DFT results

Q: What does HSE give for In2Ga2AsP3 [P3m1] (on the lattice of In2Al2AsP3)?
A: The computed E_gap is 0.9 eV.

Task: estimate the HSE result for Mg3GeN3 [No. 148].
Answer: computed E_gap 3.1 eV

Task: estimate the LDA result for VTlCs2Se4 [No. 121] (-2.25% [110] uniaxial strain).
Answer: computed E_gap 1.3 eV

Task: estimate the optB88-vdW result for Cu2In2AuSb [No. 166].
Answer: computed E_gap 0.0 eV